{"compound": "(111) face of bare rhodium", "system": "ordered monolayer of the phosphonic acid C12H11O3P (R-PO(OH)2 → RPO3H* + ½ H2, R = biphenyl-4-yl), Γ = 3.22 molecules nm⁻², 1/cell", "method": "optB88-vdW on rev-vdW-DF2 geometries", "remark": "not checked against measurements; noisy by about 0.05 eV", "work function of the uncoated surface [eV]": 5.46}
{"compound": "bare InAs(110)", "system": "etch step SF4(g) → 2 F (each on 1 In) + SF2 (on 1 As) (SF4 breaking its S-F bond), 1.57 nm² cell", "method": "r2SCAN+rVV10", "remark": "not checked against measurements", "reaction energy (from the separated reactants to the product) [eV]": -1.43}
{"compound": "monoclinic Ga2O3", "system": "(Mg(Ga) + N(O)) complex, charge +3, spin 1/2, on the O site with 3 Ga at a mean 1.91 Å and the Ga site with 6 O at a mean 2.00 Å, about C1 symmetry, nucleus: O with 1 N at 1.34 Å and 2 Ga at 2.03 to 2.25 Å, 1.34 Å from the atom with the most spin", "method": "PBEsol on HSE06 geometries", "isotropic ¹⁷O hyperfine coupling a [MHz]": -7.02, "axial ¹⁷O hyperfine coupling b (A∥ = a + 2b) [MHz]": -26.2, "quadrupole coupling eQVzz/h of ¹⁷O [MHz]": -10.7, "net spin on the atom (in its Voronoi cell) [electrons]": 0.150}
{"compound": "Ga-Zn-O in the amorphous phase (Ga:Zn at. ratio 1:1)", "system": "Zn atom (with a share of the trapped electrons; neighbours O at 1.93 and 2.16 Å; nearest metal Zn at 2.41 Å; 1.53 Å from the defect) at an O vacancy with one H 2.2 Å away (charge -1; as H on metal; the missing O was bonded to 1 Ga and 3 Zn; the metals nearest to the vacant site are Zn at 1.5 Å, Zn at 1.9 Å, Zn at 2.1 Å, Ga at 2.3 Å and Ga at 3.4 Å)", "method": "DFT (r2SCAN)", "remark": "a learned potential made the glass; the structure isn't a minimum in HSE06; metals trap two of the electrons", "gain of s electrons in the atom's sphere (relative to the same atom without the defect)": 0.18}
{"compound": "copper interfacial diffusion at the coincidence-lattice interface of Rh(111) against Al-terminated Al2O3(0001) in its α phase", "system": "near-coincidence 3:1 cell, rotated through 30°, Al2O3 layer under -2.2% and -2.2% in-plane strain", "method": "DFT (r2SCAN)", "remark": "this method missed its lab check; an idealized interface; the cell's two interfaces act on each other across the thin layer", "energy of the substitutional Cu above the most stable state of Cu there [eV]": 0.00, "energy of the pair of substitutional Cu and a vacancy on Rh sites above the most stable state of Cu there [eV]": 0.96, "energy of the Cu interstitial or interstitialcy above the most stable state of Cu there [eV]": 1.80}
{"compound": "polar orthorhombic (Pca21) HfO2 with Lu on 6.25% of the cation sites and compensating vacancies on 1.56% of the O sites", "system": "(111) film at 0% biaxial strain, one quasi-random Hf30Lu2O63 cell, single domain, axis 1 the long one and 3 along the polarization as counted from fluorite", "method": "DFT (r2SCAN)", "remark": "not checked against measurements", "elastic constant C44 [GPa]": 90, "elastic constant C55 [GPa]": 83, "elastic constant C66 [GPa]": 122}
{"compound": "additional F atom in a-Ta4N", "system": "one simulation box, in the deepest energy well, surrounded by Ta at 2.21, 2.23, 2.49 and 2.55 Å", "method": "DFT (r2SCAN)", "remark": "a most stable site has a host atom moved to another place, and a lower one may have been missed; a learned potential made the glass", "vibrational frequency of F in the fixed host (lowest of three modes) [cm⁻¹]": 149, "vibrational frequency of F in the fixed host (middle of three modes) [cm⁻¹]": 215, "vibrational frequency of F in the fixed host (highest of three modes) [cm⁻¹]": 337}
{"compound": "amorphous In-Ga-Zn-O (In:Ga:Zn = 5:1:3)", "system": "O atom (bonded to 4 In at 2.07 to 2.34 Å), no defects, quench #5", "method": "LAK on r2SCAN geometries", "remark": "such values missed their lab check; a learned potential made the glass", "quadrupole coupling C_Q of ¹⁷O [MHz]": 3.42}